Simulation summary

crystal  symmetry  functional  mass per unit volume [g/cm^3]  energy relative to the most stable decomposition products [meV atom⁻¹]  cohesive energy [eV/atom]  density of states at the Fermi level [per eV per atom]
BaMg2  P63/mmc  r²SCAN  3.03  -25  1.92  0.83